DFT results

## LaYNBr3 (C2/m)
r²SCAN+rVV10 results
⟨V_Bader⟩(La): 20.9 Å3
⟨V_Bader⟩(Y): 14.8 Å3
⟨V_Bader⟩(N): 18.3 Å3
⟨V_Bader⟩(Br): 36.3 Å3

## Ca1 O7 P2 V1 (P21/c)
r²SCAN+U results
⟨V_Bader⟩(Ca): 12.1 Å3
⟨V_Bader⟩(V): 10.8 Å3
⟨V_Bader⟩(P): 2.8 Å3
⟨V_Bader⟩(O): 14.7 Å3

## Cu2 Mn1 S8 Ti3 (R-3m)
r²SCAN results
⟨V_Bader⟩(Cu): 13.4 Å3
⟨V_Bader⟩(Mn): 10.3 Å3
⟨V_Bader⟩(Ti): 9.0 Å3
⟨V_Bader⟩(S): 23.3 Å3

## Na2Si3O7 (disodium trisilicate) (P21/c)
r²SCAN results
⟨V_Bader⟩(Na): 9.3 Å3
⟨V_Bader⟩(Si): 2.8 Å3
⟨V_Bader⟩(O): 18.4 Å3

## Nb1 Pd15 Sn4 (P4/mmm)
r²SCAN results
⟨V_Bader⟩(Nb): 12.7 Å3
⟨V_Bader⟩(Pd): 16.1 Å3
⟨V_Bader⟩(Sn): 15.7 Å3

## La1 Mn1 O6 Sn1 Sr1 (P1)
r²SCAN+U results
⟨V_Bader⟩(Sr): 15.7 Å3
⟨V_Bader⟩(La): 17.9 Å3
⟨V_Bader⟩(Mn): 7.8 Å3
⟨V_Bader⟩(Sn): 9.6 Å3
⟨V_Bader⟩(O): 12.9 Å3

## BiO2 (dibismuth tetroxide) (C2/c)
r²SCAN results
⟨V_Bader⟩(Bi): 15.8 Å3
⟨V_Bader⟩(O): 13.5 Å3

## As1 Cr1 O6 Zn1 (P42nm)
r²SCAN+U results
⟨V_Bader⟩(Zn): 8.0 Å3
⟨V_Bader⟩(Cr): 6.5 Å3
⟨V_Bader⟩(As): 5.9 Å3
⟨V_Bader⟩(O): 11.0 Å3

## Al5 Ba2 Sn1 Sr3 (P-6m2)
r²SCAN results
⟨V_Bader⟩(Ba): 28.3 Å3
⟨V_Bader⟩(Sr): 23.9 Å3
⟨V_Bader⟩(Al): 28.5 Å3
⟨V_Bader⟩(Sn): 64.1 Å3

## Cu5 Pd1 Zn2 (Pbam)
r²SCAN results
⟨V_Bader⟩(Pd): 16.1 Å3
⟨V_Bader⟩(Cu): 12.0 Å3
⟨V_Bader⟩(Zn): 11.5 Å3

## As4 Be2 Ge1 Sn1 (I-4)
r²SCAN results
⟨V_Bader⟩(Be): 2.7 Å3
⟨V_Bader⟩(Sn): 23.4 Å3
⟨V_Bader⟩(Ge): 19.0 Å3
⟨V_Bader⟩(As): 30.1 Å3

## C10H8BrNO2 (P-1)
r²SCAN+rVV10 results
⟨V_Bader⟩(C): 9.7 Å3
⟨V_Bader⟩(H): 5.6 Å3
⟨V_Bader⟩(O): 17.7 Å3
⟨V_Bader⟩(N): 13.5 Å3
⟨V_Bader⟩(Br): 35.8 Å3

## Cs2 H4 O20 P6 U3 (C2/m)
r²SCAN+U results
⟨V_Bader⟩(Cs): 35.6 Å3
⟨V_Bader⟩(U): 16.7 Å3
⟨V_Bader⟩(H): 11.3 Å3
⟨V_Bader⟩(P): 3.4 Å3
⟨V_Bader⟩(O): 17.1 Å3

## AgCrSe2 (silver chromium diselenide) (R3m)
r²SCAN results
⟨V_Bader⟩(Ag): 19.9 Å3
⟨V_Bader⟩(Cr): 10.7 Å3
⟨V_Bader⟩(Se): 24.7 Å3

## Pd1 Pt3 Zn4 (I4/mmm)
r²SCAN results
⟨V_Bader⟩(Pd): 15.9 Å3
⟨V_Bader⟩(Pt): 18.5 Å3
⟨V_Bader⟩(Zn): 10.3 Å3

## Fe2(TeO3)3 (ferric tellurite) (Pnma)
r²SCAN+U results
⟨V_Bader⟩(Fe): 7.8 Å3
⟨V_Bader⟩(Te): 17.9 Å3
⟨V_Bader⟩(O): 14.7 Å3